First-principles data

the bond scission of adsorbed CH3CH2C(O)CHCHCCHCH that gives CH3CH2C(O)CCHCCHCH* and H* on molybdenum (110) was studied in rev-vdW-DF2 (remark: this method missed its lab check), where its activation barrier from the adsorbed reactant equals 0.34 eV.
the reaction Ru(C2H5)(Cp)* → Ru(C2H5)* + (Cp)* on Ru(10-11) was studied in optB88-vdW//rev-vdW-DF2 (remark: the same calculation in rev-vdW-DF2 missed its lab check; the barrier may be far too high, as the path may not begin at the reactant's lowest pose), where its activation barrier from the adsorbed reactant equals 0.72 eV.